Calculated properties

## orthorhombic SrGa2B2O7(110) slab (Cmcm), O-terminated, with GaO2 beneath
r²SCAN results
occupied surface-state level above the bulk VBM: 0.53 eV
isotropic surface stress f (tensile positive): 0.2 N/m

## orthorhombic Y3Si5ON9(010) slab (Pbcm), terminated by SiO (out of SiON2), with 2 N beneath, from the bulk band edges
r²SCAN results
electron affinity: 2.81 eV

## tetragonal Sc2Ni2Sn (P4/mbm), V_{Sc}^× center, under scandium-rich conditions
r²SCAN results
remark: ends as Ni on Sc's site beside a vacancy of Ni
defect formation enthalpy ΔH_f: 3.11 eV

## monoclinic Sr2P2S6 (P21/c)
r2SCAN with HSE06 band edges results
remark: only lower bounds
p-type doping limit above the VBM: 0.04 eV
n-type pinning energy below the conduction band minimum: 1.25 eV

## tetragonal MgZn3S4 (I-42m), vanadium substitutional on Mg
r2SCAN with HSE06 band edges results
unpaired electron count at charge +2: 1
unpaired electron count at charge +1: 2
unpaired electron count at charge 0: 3

## orthorhombic YMoO3 (Pnma), V_{O}^× center, 8d site (0.19, 0.57, 0.68), O-rich conditions
r2SCAN+U results
Δμ_tot: 0.0 Bohr magnetons

## Ta2GaC MAX phase (P63/mmc), dilute O_{C} center
r²SCAN results
remark: with a chemical potential of -1.09 eV for the replaced atom
enthalpy of dissolution of the solute from its elemental form: -1.40 eV

## Hf3ZrS8 (R-3m), Nb on Zr's site
r2SCAN+rVV10 with HSE06 band edges results
remark: further charges may be stable
zero-phonon transition energy for hole capture by the q = 0 defect: 1.09 eV
reorganization energy for hole capture by the q = 0 defect: 0.29 eV
average phonon energy for hole capture in charge state 0: 32 meV
lower bound on the HR factor for hole capture at charge 0: 8.9
classical barrier height E_b for nonradiative h⁺ capture at q = 0: 0.56 eV
vertical emission energy for radiative hole capture by the 0 state: 0.80 eV

## monoclinic Bi3In5S12 (C2/m), In_{Bi} center, 4i position, fractional coordinates 0.45, 0, 0.29
r2SCAN with HSE06 band edges results
remark: further charges may be stable
zero-phonon transition energy for hole capture by the q = -2 defect: 1.66 eV
reorganization energy for hole capture by the q = -2 defect: 0.45 eV
average phonon energy for hole capture in charge state -2: 22 meV
lower bound on the HR factor for hole capture at charge -2: 20.2
classical barrier height E_b for nonradiative h⁺ capture at q = -2: 0.81 eV
vertical emission energy for radiative hole capture by the -2 state: 1.20 eV

## CrB-type ScGa(110) slab, Ga-terminated, with Sc beneath
r²SCAN results
isotropic surface stress f (tensile positive): -0.1 N/m

## D019 Co3Pt (P63/mmc), (10-11) surface, ending in 2 Co over CoPt
r²SCAN results
atom-projected moment m of the Co atoms closest to the surface: 2.09 Bohr magnetons
atom-projected moment m of the Pt atoms closest to the surface: 0.38 Bohr magnetons

## NaPO3NH3 (P63), Na vacancy
r2SCAN with HSE06 band edges results
remark: further charges may be stable
zero-phonon transition energy for electron capture by the q = 0 defect: 5.22 eV
relaxation energy E_rel (electron capture, initial charge 0): 1.48 eV
mean phonon energy E_ph for capture of an electron by the 0 charge state: 112 meV
lower limit on the Huang–Rhys factor for electron capture by a center of charge 0: 13.2
classical activation energy for non-radiative electron capture by a centre of charge 0: 2.37 eV
photoluminescence peak energy for radiative recombination of a conduction-band electron with the defect in charge state 0: 3.74 eV